compound & symmetry & case & functional & remark & result \\
\hline
AlN & - & Ti_Al-Sc_Al complex, charge 0, spin 1/2, about Cs symmetry, nucleus: Sc with 4 N at 2.03 to 2.09 Å, part of the defect, 3.12 Å from the atom with the most spin & PBEsol on HSE06 geometries & transition-metal guests' couplings missed their lab check & isotropic ⁴⁵Sc hyperfine coupling constant A_iso -7.61 MHz; b(⁴⁵Sc) (where A_∥ = a + 2b) 4.30 MHz \\
alpha-Al2O3 & R-3c, #167 & W_i defect, net spin moment: 0 μB for charge 0, 1 μB for charge -1 & HISS & a lower electronic state was found; one charge is never the lowest (negative U); from an extrapolated curve; such values missed their lab check & lattice relaxation energy in charge state -1, starting from the relaxed structure of charge state 0 3.11 eV \\
HfO2 & Pca2_1, #29 & Y_Hf-C_O complex, charge 0, spin 1/2, on the O site with 4 Hf at a mean 2.18 Å, about C1 symmetry, nucleus: Hf with 7 O at 1.99 to 2.26 Å, 4.54 Å from the atom with the most spin & DFT-HSE06 & the electron may be partly the host's own; the isotropic part lacks core polarization & ¹⁷⁷Hf principal hyperfine coupling constant (smallest in magnitude) 9.05 MHz; ¹⁷⁷Hf principal hyperfine coupling constant (middle by magnitude) 9.21 MHz; ¹⁷⁷Hf HFC principal value A_ii (greatest in magnitude) 11.8 MHz \\
amorphous In-Zn oxide (In:Zn = 1:1) & - & O atom (bonded to 2 In and 1 Zn; to 2 In and 2 Zn without the defect; 3.47 Å from the defect) at an O vacancy (charge +2; the missing O was bonded to 1 In and 3 Zn; nearest metals In at 1.9 Å, Zn at 2.2 Å, Zn at 2.6 Å, Zn at 3.0 Å and Zn at 3.3 Å) & DFT-r2SCAN & such values missed their lab check; a learned potential made the glass; includes a lasting rearrangement of the glass & ¹⁷O NMR quadrupolar coupling parameter C_Q 5.30 MHz; EFG asymmetry parameter η 0.53 \\
reaction Ir(EtCp)(cod)(g) + 13/12 HCHO(g) → Ir(s) + 13/6 cyclo[C(CHCH3)CHCHCHCH](g) + 11/12 CH4(g) + 13/12 H2O(g) & - & cod: 1,5-cyclooctadiene & rev-vdW-DF2 & this method missed its lab check, putting depositions too far uphill & reaction energy (electronic) 0.01 eV; reaction Gibbs energy at 200 °C with all gaseous species at partial pressures of 1 bar -2.05 eV; reaction Gibbs energy at 300 °C with all gaseous species at partial pressures of 1 bar -2.45 eV; reaction Gibbs energy at 400 °C with all gaseous species at partial pressures of 1 bar -2.85 eV \\
CH2OH(ads) on Ru(0001) precovered with cyclopentadienyl (Cp) groups at 1.3 per nm² & - & lateral cell area: 1.59 nm² & rev-vdW-DF2 & this method missed its lab check on clean surfaces & E_f [CH4(g)/H2O(g)/H2(g) reference] 0.83 eV \\
α-quartz SiO2 & P3221 & As on Si's site next to C on O's site, net spin 1 μB at charge +2 and 0 μB at charge +1 & HISS + one-dimensional multiphonon theory with HSE06 coupling & it has rearranged away from the named sites; the same atoms are lower as another defect; the repulsion is overstated; such values missed their lab check badly, and real capture can be far faster & hole capture cross-section σ_p at room temperature via direct multiphonon emission, defect charge q = +1 before capture 4.4e-24 cm² \\
rutile O2Ti & P4_2/mnm, #136 & Ni_Ti defect, charge +1, spin 1/2, about C1 symmetry, nucleus: Ti with 6 O at 1.82 to 2.24 Å, 2.24 Å from the atom with the most spin & r2SCAN on HSE06 geometries & not checked against measurements; this charge is never the stable one; the ground state is unsure & nuclear quadrupole coupling constant C_Q of ⁴⁷Ti 21.3 MHz \\
4H-CSi & - & Be_Si-As_Si complex, lowest formation energy configuration for each q & DFT-r2SCAN & not checked against measurements & charge-state -1 relaxation volume, Fermi level pinned to the valence band edge 1.0 Å³; relaxation volume ΔV_rel of the -1 charge state, Fermi energy at the conduction band edge 0.6 Å³; dE_f/dε_∥ ((001) biaxial strain, tension positive, charge state -1, E_F = E_VBM) 7 meV/%; strain coefficient of the formation energy for uniaxial stress along [100], tension positive, charge state q = -1, E_F = VBM 3 meV/% \\
amorphous Al2O3 on amorphous InGa3Zn2O8 & - & O atom (bonded to 1 H at 0.98 Å, 1 Ga at 1.91 Å and 1 Zn at 2.04 Å; bonded to the added H; 1.6 Å into the amorphous InGa3Zn2O8 from the interface) at Sn on Ga's site with added H (charge 0; 1.1 Å into the amorphous InGa3Zn2O8 from the interface) in a stack & r2SCAN ΔSCF on HSE06 geometries & atoms' shifts narrowly missed their lab check; one small model of the interface & O 1s BE shift (reference: mean peak position inside the amorphous InGa3Zn2O8, defect absent) 0.51 eV \\
gaseous RhCp(C2H4) & - & name: (cyclopentadienyl)(ethylene)rhodium & CCSD(T)//ωB97X-D3(BJ) & not checked against measurements; spin-contaminated & negative-ion vertical detachment energy 1.47 eV \\
SiH2Cl–H bond-breaking step SiH3Cl* → SiH2Cl* + H* on Ni-terminated δ-Ni2Si(100) (b < a < c) with 5.7 Cl nm⁻² preadsorbed & - & lateral cell area: 1.05 nm² & optB88-vdW//rev-vdW-DF2 & the same calculation in rev-vdW-DF2 missed its lab check on clean surfaces' barriers; the barrier may be too high, as the path starts above the reactants' lowest state & transition-state energy relative to the separately adsorbed products 0.62 eV; E_TS relative to the gas-phase reactant -0.94 eV; change in apparent activation energy relative to the clean surface, both measured from the gas phase 0.71 eV \\